Computed values

When rhombohedral LaBiAl2O6 (space group R32) is calculated with DFT (PBEsol), the calculated Eg^dir is 2.751 eV.